DFT results

Within PET-OMat-S (machine-learned potential), rhombohedral Fe2NiB3 in #155 (remark: doubtful: the cell is unstable against strain in DFT) is found to have an elastic constant C44 of 187.7 GPa, a Poisson's ratio (Hill average) of 0.323, a longitudinal speed of sound in a polycrystal of 7.568 km/s, a transverse speed of sound in a polycrystal of 3.874 km/s and an elastic Debye temperature of 636.8 K.
Within PET-OMat-S (machine-learned potential), hexagonal SrPd3Li2 in #191 is found to have an elastic constant C44 of 22.65 GPa, a Poisson's ratio (Hill average) of 0.293, a longitudinal speed of sound in a polycrystal of 4.030 km/s, a transverse speed of sound in a polycrystal of 2.180 km/s and an elastic Debye temperature of 275.9 K.
Within PET-OMat-S (machine-learned potential), rhombohedral Pb4SnSe3Te2 in #166 is found to have an elastic constant C44 of 35.03 GPa, a Poisson's ratio (Hill average) of 0.285, a longitudinal speed of sound in a polycrystal of 3.115 km/s, a transverse speed of sound in a polycrystal of 1.709 km/s and an elastic Debye temperature of 179.3 K.
tetragonal SrCrO2 in #123 (using the SrCuO2 cell parameters) was studied in r2SCAN (remark: doubtful), where its elastic constant C44 equals 58.94 GPa, its Poisson's ratio (Hill average) equals 0.255, its longitudinal speed of sound in a polycrystal equals 6.984 km/s, its transverse speed of sound in a polycrystal equals 4.005 km/s and its elastic Debye temperature equals 560.0 K.
Within PET-MAD-S 1.6+D3(BJ) (machine-learned potential), tetragonal SiSe2 in #122 is found to have an elastic constant C44 of 34.76 GPa, a Poisson's ratio (Hill average) of 0.228, a longitudinal speed of sound in a polycrystal of 3.663 km/s, a transverse speed of sound in a polycrystal of 2.175 km/s and an elastic Debye temperature of 244.4 K.
Within MACE-MPA-0 (machine-learned potential), tetragonal Pd7In in #139 is found to have an elastic constant C44 of 73.83 GPa, a Poisson's ratio (Hill average) of 0.352, a longitudinal speed of sound in a polycrystal of 4.248 km/s, a transverse speed of sound in a polycrystal of 2.028 km/s and an elastic Debye temperature of 269.4 K.
trigonal Fe2Al in #164 was studied in PET-OMat-S (machine-learned potential), where its elastic constant C44 equals 68.39 GPa, its Poisson's ratio (Hill average) equals 0.265, its longitudinal speed of sound in a polycrystal equals 6.074 km/s, its transverse speed of sound in a polycrystal equals 3.434 km/s and its elastic Debye temperature equals 492.8 K.
CrCo3 in Pm-3m was studied in BEEF-vdW, where its elastic constant C44 equals 187.9 GPa, its Poisson's ratio (Hill average) equals 0.253, its longitudinal speed of sound in a polycrystal equals 7.082 km/s, its transverse speed of sound in a polycrystal equals 4.073 km/s and its elastic Debye temperature equals 613.1 K.
Within PET-OMat-S (machine-learned potential), hexagonal AlWMo2Co12 in #187 is found to have an elastic constant C44 of 90.25 GPa, a Poisson's ratio (Hill average) of 0.283, a longitudinal speed of sound in a polycrystal of 5.913 km/s, a transverse speed of sound in a polycrystal of 3.252 km/s and an elastic Debye temperature of 479.2 K.
Within PET-OMat-S (machine-learned potential), tetragonal TaMn2Ga in #123 is found to have an elastic constant C44 of 122.0 GPa, a Poisson's ratio (Hill average) of 0.282, a longitudinal speed of sound in a polycrystal of 5.231 km/s, a transverse speed of sound in a polycrystal of 2.882 km/s and an elastic Debye temperature of 400.5 K.
trigonal La3TiAl2O9 in #164 was studied in MACE-MPA-0 (machine-learned potential), where its elastic constant C44 equals 97.74 GPa, its Poisson's ratio (Hill average) equals 0.273, its longitudinal speed of sound in a polycrystal equals 7.249 km/s, its transverse speed of sound in a polycrystal equals 4.048 km/s and its elastic Debye temperature equals 594.8 K.
hexagonal Gd3Ag3Si2Ge in #189 was studied in PET-OMat-S (machine-learned potential), where its elastic constant C44 equals 58.56 GPa, its Poisson's ratio (Hill average) equals 0.271, its longitudinal speed of sound in a polycrystal equals 4.050 km/s, its transverse speed of sound in a polycrystal equals 2.269 km/s and its elastic Debye temperature equals 272.2 K.
Within MACE-MPA-0 (machine-learned potential), hexagonal U3Fe2NiAl3 in #189 is found to have an elastic constant C44 of 59.77 GPa, a Poisson's ratio (Hill average) of 0.329, a longitudinal speed of sound in a polycrystal of 4.021 km/s, a transverse speed of sound in a polycrystal of 2.031 km/s and an elastic Debye temperature of 266.1 K.
tetragonal La2Pd4Al3Si in #115 (using the La2Pd4Ga3Si cell parameters) was studied in SevenNet-0 (machine-learned potential), where its elastic constant C44 equals 14.53 GPa, its Poisson's ratio (Hill average) equals 0.426, its longitudinal speed of sound in a polycrystal equals 4.128 km/s, its transverse speed of sound in a polycrystal equals 1.483 km/s and its elastic Debye temperature equals 185.7 K.
Within PET-OMat-S (machine-learned potential), VPt5Ag2 in I4/mmm is found to have an elastic constant C44 of 67.59 GPa, a Poisson's ratio (Hill average) of 0.349, a longitudinal speed of sound in a polycrystal of 3.993 km/s, a transverse speed of sound in a polycrystal of 1.923 km/s and an elastic Debye temperature of 256.7 K.
Within MACE-MPA-0 (machine-learned potential), Ag4Al in R-3m (on the lattice of Ag4Sn) is found to have an elastic constant C44 of 12.82 GPa, a Poisson's ratio (Hill average) of 0.336, a longitudinal speed of sound in a polycrystal of 2.691 km/s, a transverse speed of sound in a polycrystal of 1.336 km/s and an elastic Debye temperature of 164.7 K.
Within PET-OMat-S (machine-learned potential), trigonal MgMn3SSe3 in #156 (using the MgZn3SSe3 cell parameters) is found to have an elastic constant C44 of 8.53 GPa, a Poisson's ratio (Hill average) of 0.411, a longitudinal speed of sound in a polycrystal of 4.292 km/s, a transverse speed of sound in a polycrystal of 1.668 km/s and an elastic Debye temperature of 196.4 K.
trigonal Nb4Mo3Ir2 in #164 was studied in PET-OMat-S (machine-learned potential), where its elastic constant C44 equals 81.07 GPa, its Poisson's ratio (Hill average) equals 0.346, its longitudinal speed of sound in a polycrystal equals 5.363 km/s, its transverse speed of sound in a polycrystal equals 2.604 km/s and its elastic Debye temperature equals 341.7 K.
tetragonal Ta2Mo3 in #139 was studied in PET-OMat-S (machine-learned potential), where its elastic constant C44 equals 68.90 GPa, its Poisson's ratio (Hill average) equals 0.338, its longitudinal speed of sound in a polycrystal equals 5.144 km/s, its transverse speed of sound in a polycrystal equals 2.546 km/s and its elastic Debye temperature equals 333.3 K.
trigonal WNb3C2N2 in #156 was studied in SevenNet-l3i5 (machine-learned potential), where its elastic constant C44 equals 128.3 GPa, its Poisson's ratio (Hill average) equals 0.285, its longitudinal speed of sound in a polycrystal equals 7.052 km/s, its transverse speed of sound in a polycrystal equals 3.864 km/s and its elastic Debye temperature equals 575.4 K.
cubic RhIn2 in #225 was studied in AM05, where its elastic constant C44 equals 32.31 GPa, its Poisson's ratio (Hill average) equals 0.364, its longitudinal speed of sound in a polycrystal equals 4.101 km/s, its transverse speed of sound in a polycrystal equals 1.896 km/s and its elastic Debye temperature equals 231.6 K.
Within MACE-MPA-0 (machine-learned potential), tetragonal Zr2MoAg in #123 is found to have an elastic constant C44 of 31.85 GPa, a Poisson's ratio (Hill average) of 0.366, a longitudinal speed of sound in a polycrystal of 4.511 km/s, a transverse speed of sound in a polycrystal of 2.075 km/s and an elastic Debye temperature of 258.6 K.
Sn3Ge12Si in R3m was studied in PBEsol, where its elastic constant C44 equals 35.81 GPa, its Poisson's ratio (Hill average) equals 0.244, its Vickers hardness (empirical estimate) equals 5.703 GPa, its longitudinal speed of sound in a polycrystal equals 4.607 km/s, its transverse speed of sound in a polycrystal equals 2.682 km/s and its elastic Debye temperature equals 303.7 K.
cubic RhSn2 in #225 was studied in vdW-DF3-opt2, where its elastic constant C44 equals 28.38 GPa, its Poisson's ratio (Hill average) equals 0.368, its longitudinal speed of sound in a polycrystal equals 4.085 km/s, its transverse speed of sound in a polycrystal equals 1.865 km/s and its elastic Debye temperature equals 225.3 K.
Within rigid-ion Morse (force field), trigonal Ca2MgO3 in #164 is found to have an elastic constant C44 of 86.54 GPa, a Poisson's ratio (Hill average) of 0.290, a longitudinal speed of sound in a polycrystal of 7.899 km/s, a transverse speed of sound in a polycrystal of 4.294 km/s and an elastic Debye temperature of 618.9 K.
Within optPBE-vdW, ZrOsCoGa in F-43m is found to have an elastic constant C44 of 83.33 GPa, a Poisson's ratio (Hill average) of 0.321, a longitudinal speed of sound in a polycrystal of 5.082 km/s, a transverse speed of sound in a polycrystal of 2.612 km/s and an elastic Debye temperature of 351.6 K.
hexagonal Y3CoInS7 in #173 was studied in SevenNet-0 (machine-learned potential), where its elastic constant C44 equals 20.47 GPa, its Poisson's ratio (Hill average) equals 0.322, its longitudinal speed of sound in a polycrystal equals 4.390 km/s, its transverse speed of sound in a polycrystal equals 2.251 km/s and its elastic Debye temperature equals 271.2 K.
Zr3Ni3Ge2Si in P-62m was studied in PBEsol, where its elastic constant C44 equals 122.6 GPa, its Poisson's ratio (Hill average) equals 0.290, its longitudinal speed of sound in a polycrystal equals 6.027 km/s, its transverse speed of sound in a polycrystal equals 3.277 km/s and its elastic Debye temperature equals 441.2 K.
tetragonal CdSn4Se5 in #87 was studied in PET-OMAD-S (machine-learned potential), where its elastic constant C44 equals 11.15 GPa, its Poisson's ratio (Hill average) equals 0.332, its longitudinal speed of sound in a polycrystal equals 3.572 km/s, its transverse speed of sound in a polycrystal equals 1.792 km/s and its elastic Debye temperature equals 203.2 K.
tetragonal LaNiNb2O7Cl in #123 was studied in PET-OMat-S (machine-learned potential), where its elastic constant C44 equals 29.79 GPa, its Poisson's ratio (Hill average) equals 0.341, its longitudinal speed of sound in a polycrystal equals 6.469 km/s, its transverse speed of sound in a polycrystal equals 3.176 km/s and its elastic Debye temperature equals 428.1 K.
trigonal InGa2Al3As6 in #156 (using the InGa2Al3P6 cell parameters) was studied in PET-OMat-S (machine-learned potential), where its elastic constant C44 equals 25.01 GPa, its Poisson's ratio (Hill average) equals 0.366, its longitudinal speed of sound in a polycrystal equals 5.348 km/s, its transverse speed of sound in a polycrystal equals 2.458 km/s and its elastic Debye temperature equals 295.4 K.
Within PET-OMAD-S (machine-learned potential), Sn2Si6C7Ge in R3m is found to have an elastic constant C44 of 83.77 GPa, a Poisson's ratio (Hill average) of 0.250, a Vickers hardness (empirical estimate) of 14.70 GPa, a longitudinal speed of sound in a polycrystal of 7.978 km/s, a transverse speed of sound in a polycrystal of 4.609 km/s and an elastic Debye temperature of 652.1 K.